DFT results

crystal; space group; system; functional; remark; result
monoclinic HfO2; P21/c; interstitial Ni, charge -1, spin 1/2, about C1 symmetry, nucleus: Hf with 7 O at 2.10 to 2.26 Å and 1 Ni at 2.71 Å, 2.71 Å from the atom with the most spin; r2SCAN on HSE06 geometries; this charge is never the stable one; Voronoi atomic spin population ρ 0.029 electrons
a-InGaZnO4 obtained at a quenching rate of 270 K ps⁻¹; -; "O atom (of a hydroxyl; neighbours Ga at 2.01 Å (which has 4 O), Zn at 2.09 Å (5 O), In at 2.23 Å (5 O); H at 0.975 Å; 0.98 Å from the defect) at an O vacancy holding two H (charge +2; as one H on metal and a hydroxyl; the missing O was bonded to 2 In, 1 Ga and 1 Zn; nearest metals Ga at 1.7 Å, Zn at 2.2 Å, In at 2.3 Å, In at 2.3 Å and In at 3.7 Å)"; r²SCAN; "not checked against measurements; a learned potential made the glass; without the cell's charged background, about 0.2 eV higher per unit of positive charge; with the core hole its sign may differ"; "O 1s binding energy shift in the initial-state approximation, relative to the O mean in the pristine film 1.06 eV; O 1s BE shift (initial state only, same atom, defective minus pristine) 1.34 eV"
methylated amorphous SiO2 (a model of SiOCH), with 2.8 Si-CH3 and 1.4 OH per nm²; -; reaction O-H* + PH3 → O-PH2* + H2, 1.45 nm² cell, gas at 10 Pa; transition-state theory on rev-vdW-DF2//r2SCAN+rVV10; "this method missed its lab check on sticking probabilities; one patch of a glass that a learned potential made; the slab may have a lower form"; "log10 of the net rate per site in s⁻¹ at 150 °C, ignoring competing reactions -28.0; log10 of the net rate per site in s⁻¹ at 250 °C, ignoring competing reactions -22.4; log10 of the net rate per site in s⁻¹ at 350 °C, ignoring competing reactions -18.6; log10 of the net rate per site in s⁻¹ at 450 °C, ignoring competing reactions -15.9"
bare Ru(0001); -; "Mo atom (in Cl2Mo; bonded to 2 Cl, and to 4 Ru of the surface) of the adsorbed product of the step MoCl3* → MoCl2* + Cl* (earlier: MoCl5 dissociates at its bond to Cl, then the fragment gives Cl to the face), coverage 0.99 per nm²"; RPBE ΔSCF on r2SCAN+rVV10 geometries; "not checked against measurements; the product may have lower forms; less sure for a transition metal in a compound"; Mo 3d5/2 chemical shift ΔEB referenced to Mo with 6 C neighbours in hexacarbonylmolybdenum vapour after adding the work function of the surface without the adsorbate -1.81 eV